crystal; space group; case; theory; remark; result
Cd4Te3Se; R3m; Va_Te, Wyckoff position 3a (0, 0, 0.94); r2SCAN+rVV10 with HSE06 band edges; -; "(2+/0) CTL above the VBM 0.61 eV; (2+/0) CTL below the CBM 0.59 eV"
Fe-Zn compound Fe7Zn; I4/mmm; -; r2SCAN; -; "nearest-neighbour spacing d(Fe–Fe) 2.47 Å; shortest Fe–Zn distance 2.50 Å"
antiperovskite La3InO(111) surface; Pm-3m; terminated by half a layer of O over La3In; r2SCAN+rVV10; -; vertical relaxation of surface oxygen (negative towards the centre of the slab) -0.47 Å
Sr2NbN3; C2/c; interstitial N; r2SCAN with HSE06 band edges; further charges may be stable; "(−/3−) CTL above the VBM 3.19 eV; (−/3−) CTL below the CBM 0.17 eV"
MgMn(CO3)2(01-12) surface; R-3; terminated by half a layer of O over half a layer of C2O2, half a layer of O and MgMn, from the bulk band edges; HSE06; -; VBM depth below vacuum 7.95 eV
bismuth arsenide BiAs2; C2/m; -; r2SCAN+rVV10; -; "E_vac − E_CBM (monolayer) 3.70 eV; monolayer thickness excluding van der Waals radii 3.77 Å; repeat distance per layer in the bulk 5.62 Å; d_min (interlayer, atom to atom) 3.41 Å"
gallium(III) sulfide (Ga2S3); Imm2; (100) face, terminated by Ga2S3 over Ga2S3; r2SCAN; -; vertical relaxation of surface gallium (negative towards the centre of the slab) -0.33 Å
calcium metaphosphate (CaP2O6); Cc; C_O, Wyckoff position 4a (0.11, 0.1, 0.54); HSE06; -; "(2+/+) CTL above the VBM 1.47 eV; (2+/+) CTL below the CBM 6.22 eV; (+/0) CTL above the VBM 3.55 eV; donor ionization energy (+/0) 4.14 eV; acceptor ionization energy (0/−) 4.27 eV; (0/−) CTL below the CBM 3.42 eV"
hafnium titanate (HfTiO4); P2/c; self-trapped electron polaron; r2SCAN; -; "self-trapping energy E_ST 0.55 eV; trap level below the conduction band edge 1.35 eV; strain energy of the distorted lattice 0.80 eV; migration barrier 0.19 eV"
Co-Pd compound CoPd8; I4/mmm; (100) face, terminated by 3 Pd over CoPd2; r2SCAN; -; vertical relaxation of surface palladium (negative towards the centre of the slab) -0.06 Å
scandium manganese aluminum silicide Sc3Mn3Al7Si5; P63/mmc; (10-11) face, terminated by 3 Si over Sc; r2SCAN; -; work function φ 4.18 eV
tellurium dioxide (TeO2); Fdd2; S_O; r2SCAN with HSE06 band edges; further charges may be stable; "(4+/0) CTL above the VBM 1.52 eV; (4+/0) CTL below the CBM 2.88 eV"
cadmium beryllium selenide Cd3BeSe4; P-43m; N_Se; r2SCAN+rVV10 with HSE06 band edges; further charges may be stable; "acceptor ionization energy (0/−) 0.26 eV; (0/−) CTL below the CBM 1.86 eV"
Nd2(C2O4)3·6H2O(001) surface; P-1; terminated by H over CO; r2SCAN+rVV10; -; work function φ 2.43 eV
α-copper niobate(010) surface; -; terminated by half a layer of Cu over O, O, Nb, O, O, Nb, O, O and Cu, from the bulk band edges; HSE06; -; VBM depth below vacuum 8.05 eV
Ca-La-In compound CaLa5In3; P-62m; (10-11) face, terminated by half a layer of LaIn over La; r2SCAN; -; local magnetic moment of the topmost La atoms 0.04 Bohr magnetons
VSbO5; C2/c; (100) surface, ending in O over O and VSbO; r2SCAN; -; vertical relaxation of surface oxygen (negative towards the centre of the slab) -0.09 Å
gallium nitride (GaN); -; Ti_i; r2SCAN with HSE06 band edges; further charges may be stable; "(2+/+) CTL above the VBM 3.03 eV; (2+/+) CTL below the CBM 0.17 eV"
barium strontium bismuth oxide Ba3SrBiO6; R-3; (11-20) face, terminated by Ba2O over O; r2SCAN; -; "vertical relaxation of surface oxygen (negative towards the centre of the slab) -0.18 Å; vertical relaxation of surface barium (negative towards the centre of the slab) -0.23 Å"
copper tantalum oxide CuTaO3; C2/m; (11-1) face, terminated by Cu over O; r2SCAN; -; "height of occupied surface states above the valence-band maximum (VBM) 0.12 eV; mean tensile surface stress (τ_11 + τ_22)/2 0.1 N/m"
ZnTe; F-43m; neutral Te vacancy, Te-rich; r2SCAN+rVV10; -; defect formation enthalpy ΔH_f 3.55 eV
K-Cd-Pb compound K2CdPb; Cmcm; (001) face, terminated by half a layer of Cd over K2Pb; r2SCAN; -; mean tensile surface stress (τ_11 + τ_22)/2 0.1 N/m
europium cobalt phosphide Eu2Co12P7; P-6; (10-10) face, terminated by Co over P and Eu; r2SCAN; -; work function φ 3.34 eV
orthorhombic silicon diselenide; -; As_Si; r2SCAN+rVV10 with HSE06 band edges; -; "zero-phonon line (ZPL) for hole capture at q = -1 1.47 eV; Franck–Condon shift for hole capture at charge -1 0.48 eV; average phonon energy for hole capture in charge state -1 21 meV; classical barrier for nonradiative hole capture in charge state -1 0.52 eV; free-to-bound emission peak (radiative hole capture, initial q = -1) 1.00 eV; emission linewidth at 300 K for hole capture by the -1 charge state 0.38 eV"